Simulation summary

Q: What does HSE06 give for a two-dimensional crystal of cadmium bromide (bilayer, one layer rotated by 180°, Br directly above Br)?
A: The computed band gap is 4.3 eV.